{"compound": "Cd4HgS4Te(100) surface", "space_group": "Imm2", "system": "film 8.5 angstroms in thickness", "method": "PET-OMat-S+D3(BJ) (machine-learned potential)", "surface energy [J/m²]": 0.44}
{"compound": "Bi2SO6", "space_group": "C2/c", "system": "H-for-O substitution (H_O) (site 1 of 3), 2.78% H-doped", "method": "DFT-PBEsol", "total magnetization of the cell [Bohr magnetons]": 1, "largest atomic spin magnetic moment [Bohr magnetons]": 0.165}
{"compound": "TaSi2", "space_group": "P3112", "system": "Ga substituting for Ta, 1 in 9", "method": "DFT-HSE06", "remark": "doubtful: it includes the strain energy of another functional's geometry", "ΔE_sub [eV]": 4.47}
{"compound": "TiPd2", "system": "slab cut parallel to the (001) plane, around 9 Å in thickness", "method": "DFT-PBEsol", "unit cell dimension a [Å]": 3.225, "mean nearest-neighbor separation [Å]": 2.648, "thickness between the outermost atoms [Å]": 6.977}
{"compound": "Al2TeSe4", "space_group": "I4/m", "system": "(101) surface, 9.7 Å film", "method": "MGGAC", "VBM depth below vacuum [eV]": 6.36}
{"compound": "Ga9NAs8", "space_group": "P31m", "system": "neutral antisite As on the Ga sublattice (As_Ga) (site 1 of 4), 36-atom supercell, referenced to the pure elements", "method": "PET-OMat-S (machine-learned potential)", "formation energy [eV]": 1.52}
{"compound": "SbGaSe2Te", "system": "I-for-Se substitution (I_Se) (2-fold site) in a sheet, 1 of 8 replaced", "method": "DFT-PBEsol", "unit cell dimension a [Å]": 3.978, "length of lattice vector b [Å]": 6.968, "thickness between the outermost atoms [Å]": 6.878, "doped-site bond distance d_avg, averaged over the 2 nearest neighbours [Å]": 2.989, "relative variation of the area per atom [%]": 1.940}
{"compound": "CoPt2", "space_group": "P-62m", "method": "DFT-r2SCAN", "net magnetization [Bohr magnetons per atom]": 0.97}
{"compound": "Sc3FeC4", "space_group": "Immm", "method": "DFT-HSE06", "remark": "doubtful: it includes the strain energy of another functional's geometry", "formation energy [eV atom⁻¹]": -0.45}
{"compound": "lead ferrotantalate (Pb2FeTaO6)", "space_group": "I4/m", "system": "(100) surface, film 11.2 angstroms in thickness", "method": "rMS-RPBEl", "remark": "not the ground state; doubtful: it includes the strain energy of another functional's geometry", "surface energy [J/m²]": 0.67}
{"compound": "MgPd3O6", "space_group": "Cmmm", "system": "Li-for-Mg substitution (Li_Mg), 1 of 4 replaced", "method": "r2SCAN+D3(BJ)-ATM", "ΔE_sub [eV]": 3.14}
{"compound": "MoPt9In2", "space_group": "P4/mmm", "system": "Cu-for-Pt substitution (Cu_Pt) (site 3 of 4), 1 of 18 replaced", "method": "DFT-PBEsol", "ΔE_sub [eV]": 0.28}
{"compound": "BeHgS2", "space_group": "I-42d", "system": "Zn substituting for Be, 1 in 8", "method": "r2SCAN-L", "computed widest DOS gap near the Fermi level EF [eV]": 1.589, "computed HOMO-LUMO energy gap ΔEHL [eV]": 1.589}
{"compound": "Ca2AlSi", "space_group": "Amm2", "method": "PBEsol+D3", "DOS near EF (about ±0.2 eV) [states/eV per atom]": 0.381, "average band velocity magnitude at EF [10⁵ m/s]": 3.917}
{"compound": "Cs2HfCl4Br2", "space_group": "C2/m", "system": "(110) surface, 12.7 Å film", "method": "DFT-r2SCAN", "surface energy [J/m²]": 0.13}
{"compound": "Ga3Al2NP4(010) surface", "space_group": "Cm", "system": "film 3.7 angstroms in thickness", "method": "DFT-PBEsol", "surface energy [J/m²]": 0.68}